Computed values

Compound & Space group & Functional & ρ [g/cm^3] & ΔE vs. competing phases [meV/atom] & Atomisation energy per atom [eV per atom] \\
\hline
AlTi$_{15}$O$_{32}$ & No. 119 & r2SCAN & 3.85 & 33 & 6.68 \\